First-principles data

| crystal | symmetry | functional | result |
|---|---|---|---|
| Au5Y | F-43m, #216 | DFT (r2SCAN) | electric field gradient Vzz at Y 0.00 ×10²¹ V/m² |
| YKSiSe4 | P21, #4 | r2SCAN+rVV10 | mh* (∥ b) 0.44 m_0; mh* at 12° from [10−1] 4.7 m_0; mh* at 5° from [101] 7.0 m_0 |
| Ga5P3Te2S | Pmm2, #25 | DFT (r2SCAN) | mean energy of the filled tellurium 5s states measured from the valence band edge -10.96 eV; Te 5p PDOS per atom integrated over occupied states 4.1; mean energy of the filled tellurium 5p states measured from the valence band edge -2.62 eV; S 3p PDOS per atom integrated over occupied states 4.6; mean energy of the filled sulfur 3p states measured from the valence band edge -2.33 eV |
| RuRhAlSi | F-43m | DFT (r2SCAN) | N(EF) 0.30 per eV per atom |